DFT results

## rhombohedral B₄C, neutral B vacancy (next to 6 B), supercell of 60 atoms
PBEsol results
remark: doubtful: the moment doesn't fit the electron count, so bands are partly filled on this k-mesh
net spin moment of the cell: 0.622 μB
largest spin moment on one atom: 0.042 μB

## MgZnSn₄O₁₀ in Amm2, No. 38, N substitutional on O (next to 3 Sn and 1 Zn), 5% N substitution
WC results
net spin moment of the cell: 1 μB
largest spin moment on one atom: 0.661 μB

## Zr₃N₄ in I4̄3d, No. 220, neutral Zr vacancy, supercell of 28 atoms
r2SCAN results
net spin moment of the cell: 4 μB

## Al₃P₂As in P3m1, No. 156, Te substitutional on As, 1 in every 4 substituted
HSEsol results
remark: doubtful
net spin moment of the cell: 0.500 μB
largest spin moment on one atom: 0.005 μB

## GeSi2N4 in P21/m, neutral N vacancy (site 2 of 4), 28-atom cell
AM05 results
remark: doubtful
net spin moment of the cell: 0.483 μB
largest spin moment on one atom: 0.111 μB

## MnBi₂Te₄ in R3̄m, No. 166, Br substitutional on Te (next to 3 Mn), 1 in every 16 substituted
PBE+D3(BJ) results
remark: doubtful: the moment doesn't fit the electron count, so bands are partly filled on this k-mesh
net spin moment of the cell: 19.34 μB
largest spin moment on one atom: 4.139 μB

## orthorhombic MgSiN2 in Pna21, neutral N vacancy (site 2 of 2), 32-atom cell
PBEsol results
net spin moment of the cell: 0.999 μB
largest spin moment on one atom: 0.137 μB

## InGa₂Al₃Te₆, Cd substitutional on Ga in a sheet, 1 in every 6 substituted
r2SCAN results
net spin moment of the cell: 1 μB
largest spin moment on one atom: 0.122 μB

## LaYO₃ in P3̄m1, No. 164, F substitutional on O (next to 4 Y), 16.7% F substitution
r2SCAN results
remark: doubtful
net spin moment of the cell: 0.225 μB
largest spin moment on one atom: 0.033 μB

## Bi₂S₃, P substitutional on S (3-fold site) in a sheet, 8.33% P substitution
LDA results
net spin moment of the cell: 0.985 μB
largest spin moment on one atom: 0.327 μB

## Sn₃GeO₈ in Cmmm, No. 65, neutral Sn vacancy (site 2 of 2), supercell of 24 atoms
PBEsol results
net spin moment of the cell: 3.996 μB
largest spin moment on one atom: 0.469 μB

## BN in P-6m2, C substituting for N (site 2 of 2), 12.5% C
r2SCAN results
net spin moment of the cell: 1 μB
largest spin moment on one atom: 0.313 μB

## CdHgSSe in P3m1, Sb substituting for Se, 1 in 9
HSE06 results
net spin moment of the cell: 1 μB
largest spin moment on one atom: 0.253 μB

## wurtzite CuI in P6₃mc, No. 186, Zn substitutional on Cu, 1 in every 18 substituted
PBEsol results
remark: doubtful
net spin moment of the cell: 0.498 μB
largest spin moment on one atom: 0.143 μB

## ZrSn3S8 in C2/m, Sb substituting for S (site 3 of 4), 12.5% Sb
r2SCAN+D3(BJ) results
remark: doubtful
net spin moment of the cell: 0.286 μB
largest spin moment on one atom: 0.047 μB

## willemite-II Si3N4 in I-43d, neutral Li interstitial, 28-atom cell
PBEsol results
remark: doubtful
net spin moment of the cell: 0.024 μB
largest spin moment on one atom: 0.001 μB

## In₂GaAlN₄ in I4̄, No. 82, neutral Al vacancy, supercell of 32 atoms
PBE results
net spin moment of the cell: 3 μB
largest spin moment on one atom: 0.731 μB

## 2H-AlN, neutral N self-interstitial, -0.5% biaxial strain in the (0001) plane, 36-atom supercell
WC results
net spin moment of the cell: 1 μB
largest spin moment on one atom: 0.221 μB

## rutile TiO₂, neutral H interstitial, supercell of 24 atoms
LDA results
remark: doubtful
net spin moment of the cell: 0.000 μB
largest spin moment on one atom: 0.000 μB

## GeSi₂O₆ in C2, No. 5, N substitutional on O (site 3 of 3), 16.7% N substitution
PBE results
net spin moment of the cell: 1 μB
largest spin moment on one atom: 0.546 μB

## Cs₆Cl₅Br in Cmmm, No. 65, Se substitutional on Cl (site 2 of 3), 20% Se substitution
PBEsol results
remark: doubtful: the moment doesn't fit the electron count, so bands are partly filled on this k-mesh
net spin moment of the cell: 0.667 μB
largest spin moment on one atom: 0.246 μB

## α-quartz GeO2 in P3121, N substituting for O, 16.7% N
PBEsol results
net spin moment of the cell: 1 μB

## stannite Cu₂HgSiTe₄ in I4̄2m, No. 121, Sb substitutional on Hg, 1 in every 4 substituted
r2SCAN results
remark: doubtful
net spin moment of the cell: 0.478 μB
largest spin moment on one atom: 0.134 μB

## ZrO₂ in Ccce, No. 68, N substitutional on O, 25% N-doped, under -3.6% (110) epitaxial strain
AM05 results
net spin moment of the cell: 0.963 μB
largest spin moment on one atom: 0.436 μB

## wurtzite ZnSe in P6₃mc, No. 186, As substitutional on Se, biaxial ε_∥ = +2% on (0001), doping level 1/18
PBE results
remark: doubtful
net spin moment of the cell: 0.234 μB
largest spin moment on one atom: 0.033 μB

## Na3Bi in Fm-3m, neutral Bi vacancy, 32-atom cell
PBEsol+D3(BJ) results
net spin moment of the cell: 1.04 μB
largest spin moment on one atom: 0.010 μB

## HfSSe in P3m1, No. 156, Cl substitutional on S, 1 in every 9 substituted
PBE+D3(BJ) results
remark: doubtful
net spin moment of the cell: 0.143 μB
largest spin moment on one atom: 0.010 μB

## Pb3ZrTi2O9 in P4mm, Ga substituting for Pb (site 2 of 3), 1 in 6
PBEsol results
remark: doubtful
net spin moment of the cell: 0.375 μB
largest spin moment on one atom: 0.070 μB

## ScGa₂AlO₆ in R3, No. 146, Zn substitutional on Ga (site 2 of 2), 1 in every 8 substituted
PBEsol results
net spin moment of the cell: 1 μB
largest spin moment on one atom: 0.097 μB

## Sr₂NiTeO₆ in I4/m, No. 87, K substitutional on Sr, 1 in every 10 substituted
r2SCAN results
remark: not the ground state; doubtful: the moment doesn't fit the electron count, so bands are partly filled on this k-mesh
net spin moment of the cell: 10.85 μB
largest spin moment on one atom: 1.734 μB

## ZrSnGeSi₃N₈ in R3m, No. 160, neutral N vacancy (next to 1 Ge, 2 Si and 1 Zr), supercell of 28 atoms
r2SCAN results
net spin moment of the cell: 0.999 μB
largest spin moment on one atom: 0.228 μB

## K2SbNbO6 in Pmm2, neutral Sb vacancy, 40-atom cell
PBEsol results
net spin moment of the cell: 5 μB
largest spin moment on one atom: 0.512 μB